DFT results

At the r2SCAN level, the crystalline Zr3NbN4/a-HfO2 interface, with 2 interfacial O atoms per nm² (remark: a learned potential made the glass; this method failed its lab check) shows an EWF of 4.081 eV.
According to r2SCAN, the crystalline Hf3NbN4/a-HfO2 interface, with 4.5 interfacial O atoms per nm² (remark: a learned potential made the glass; this method failed its lab check) has an EWF of 4.227 eV.